First-principles data

We ran PBEsol ΔSCF on r2SCAN+rVV10 geometries on a C atom (in C8H18MoN2; bonded to 3 H and C; one of 6 alike) of the adsorbed product of the step O-H* + O-Mo(NtBu)2(NMe2)* → (O)2Mo(NtBu)2* + HNMe2 (earlier: Mo(NtBu)2(NMe2)2 binds at O-H and loses NMe2 as HNMe2) on a-SiO<sub>2</sub> (4.1 OH/nm²) (adsorbate coverage of 0.69 per nm²) (remark: its lab check passed, but had no case like this; one small patch, and a learned potential made the glass; the surface is metastable, as it has a lower form; the product may have lower forms) and found that its C 1s binding energy (referenced to the vacuum level of the adsorbate-free surface, calibrated to one measured line) is 289.97 eV.